{"formula": "monoclinic ScBi4SbTe9", "sg": "Cm, No. 8", "xc": "HSE06+D3(BJ)", "calculated widest band gap in the vicinity of the Fermi level [eV]": 1.046, "calculated energy gap between occupied and unoccupied states [eV]": 1.046}
{"formula": "orthorhombic SrAs", "sg": "Immm, No. 71", "case": "V_As^0 defect, 32-atom cell", "xc": "HSE06", "calculated widest band gap in the vicinity of the Fermi level [eV]": 0.512, "calculated energy gap between occupied and unoccupied states [eV]": 0.000}